Simulation summary

Within DD-PBE0 on HSE06 geometries, a Ni_{Si} center in sinoite (Si2N2O) (charge +1, spin 5/2, about C1 symmetry, nucleus: Ni with 1 O at 1.75 Å and 3 N at 1.85 to 1.89 Å, part of the defect and with the most spin) (remark: not checked against measurements; the sign means little, as η is near 1) is found to have a NQCC of ⁶¹Ni of -15.8 MHz. A Ni_{Ti} center in anatase TiO2 (charge -1, spin 1/2, about D2d symmetry, nucleus: Ni with 6 O at 1.85 to 1.99 Å, part of the defect and with the most spin) was studied in HSE06 (remark: not checked against measurements), where its NQCC of ⁶¹Ni equals 35.6 MHz and its η_EFG equals 0.00. Within HSE06, Ni on Al's site in alpha-Al2O3 [R-3c] (charge -2, spin 1/2, about C1 symmetry, nucleus: Ni with 4 O at 1.97 to 2.24 Å, part of the defect and with the most spin) (remark: not checked against measurements) is found to have a NQCC of ⁶¹Ni of 97.2 MHz and a η_EFG of 0.29.